Task: estimate the HSE06 result for Mg-doped tetragonal (P42/nmc) Hf0.25Zr0.75O2 with Mg on 6.25% of cation sites and compensating vacancies on 3.12% of O sites (cell and ions relaxed to zero stress, single Zr23Hf7Mg2O62 SQS cell) (remark: the same calculation in r2SCAN+rVV10 missed its lab check; the tetragonal cell is distorted, and is tetragonal only on average).
Answer: direction-averaged clamped-strain static permittivity 30.5, minimum principal value of the static relative permittivity tensor at fixed strain 20.4, intermediate principal value of the clamped static dielectric tensor 31.9 and maximum principal static dielectric constant, strain-clamped 39.2

Q: What does PBEsol give for KNbO3 with the perovskite structure ((110) film, -2% biaxial strain, Amm2, pseudocubic a ≤ b, single domain at 0 K, fixed strain) (remark: the same calculation in r2SCAN+rVV10 missed its lab check; the cell is polar, so this may be a frozen ferroelectric's response)?
A: The orientationally averaged static dielectric constant is 79.7, the static dielectric constant perpendicular to the film is 28.7, the static dielectric constant along a is 32.2, the zero-frequency dielectric constant for E ∥ b is 32.2 and the static relative permittivity along the c axis is 175.

Task: estimate the PBEsol result for monoclinic (P21/c) ZrO2 with Sr on 3.12% of the cation sites and Nb on 6.25% of the cation sites (stress-free, one quasi-random Zr29Nb2SrO64 cell).
Answer: direction-averaged clamped-strain static permittivity 21.9, minimum principal value of the static relative permittivity tensor at fixed strain 17.4, intermediate principal value of the clamped static dielectric tensor 23.0 and maximum principal static dielectric constant, strain-clamped 25.1

Task: estimate the r2SCAN result for polar orthorhombic (Pca21) ZrO2 with Eu on 6.25% of the cation sites and compensating vacancies on 1.56% of the O sites (cell and ions relaxed to zero stress, single Zr30Eu2O63 SQS cell).
Answer: direction-averaged clamped-strain static permittivity 27.6, ε_aa(0) at fixed strain, a being the long axis 21.8, κ along b (static, fixed strain) 28.3 and static dielectric tensor component ε_33 at fixed strain, with 3 along the polar axis c 32.8

Task: estimate the r2SCAN result for polar orthorhombic Hf0.25Zr0.75O2 with Ti substituting for 3.12% of the cations (cell and ions relaxed to zero stress, single Zr24Hf7TiO64 SQS cell).
Answer: direction-averaged clamped-strain static permittivity 26.2, ε_aa(0) at fixed strain, a being the long axis 22.1, κ along b (static, fixed strain) 28.5 and static dielectric tensor component ε_33 at fixed strain, with 3 along the polar axis c 28.1

Task: estimate the HSE06 result for Sr-doped polar orthorhombic (Pca2_1) ZrO2 with Sr on 3.12% of cation sites, compensating vacancies on 1.56% and uncompensated vacancies on 3.12% of the O sites (cell and ions relaxed to zero stress, single Zr31SrO61 SQS cell) (remark: not checked against measurements).
Answer: direction-averaged clamped-strain static permittivity 25.7, ⟨ε_∞⟩ 4.98, ε_aa(0) at fixed strain, a being the long axis 21.5, κ along b (static, fixed strain) 26.4 and static dielectric tensor component ε_33 at fixed strain, with 3 along the polar axis c 29.0

Q: What does LDA give for 16-formula-unit rock-salt MgO supercell with 2 Ti_Mg and 4 Li_Mg (lowest-energy ordering found, zero-stress cell, space group C2/m, pseudocubic lattice parameters a ≤ b ≤ c, single domain at 0 K under fixed strain) (remark: the same calculation in r2SCAN+rVV10 missed its lab check; r2SCAN+rVV10 misses the rise in permittivity seen in real (Be,Mg)O films)?
A: The orientationally averaged static dielectric constant is 14.5, the static dielectric constant along a is 14.1, the zero-frequency dielectric constant for E ∥ b is 14.1 and the static relative permittivity along the c axis is 15.3.

Task: estimate the LDA result for 3.12 cat.% Sr-doped tetragonal HfO2 (P42/nmc) with 1.56% compensating plus 3.12% uncompensated vacancies on the O sites (cell and ions relaxed to zero stress, single Hf31SrO61 SQS cell) (remark: the same calculation in r2SCAN+rVV10 missed its lab check; the tetragonal cell is distorted, and is tetragonal only on average).
Answer: direction-averaged clamped-strain static permittivity 27.7, minimum principal value of the static relative permittivity tensor at fixed strain 22.4, intermediate principal value of the clamped static dielectric tensor 29.0 and maximum principal static dielectric constant, strain-clamped 31.8